Calculated properties

film of 4H-CdBr₂(0001) [4H polytype] on cubic ZrO₂(111) / r²SCAN+rVV10 / work of separation (WoS) 0.238 J m-2 / shortest nearest-neighbour distance across the interface 3.20 angstrom / interface dipole potential step ΔV -0.120 eV
film of tetragonal LaOF(001) on cubic SiGe(110), coincidence cell 2 / r²SCAN+rVV10 / work of separation (WoS) 1.01 J m-2 / shortest nearest-neighbour distance across the interface 1.72 angstrom / interface dipole potential step ΔV -0.509 eV